| formula | functional | remark | log10 of an upper bound on the high-pressure rate constant in s⁻¹ (200 °C) | log10 of an upper bound on the high-pressure rate constant in s⁻¹ (300 °C) | log10 of an upper bound on the high-pressure rate constant in s⁻¹ (400 °C) |
|---|---|---|---|---|---|
| gas-phase reaction SiCl3(OH) → SiCl3 + OH | a collision-limit estimate on ωB97M(2)//PBE0-D3(BJ) | not checked against measurements | -42.1 | -31.7 | -24.3 |
| gas-phase reaction TaF3(OH)2 → TaF3(OH) + OH | a collision-limit estimate on CCSD(T)//PBE0-D3(BJ) | not checked against measurements | -35.1 | -25.7 | -19.2 |